Calculations on a (0001) slab of Ti4GaSe8Cl3 (space group P3m1, #156) with r2SCAN+rVV10 yield a specific surface energy of 0.14 J m-2.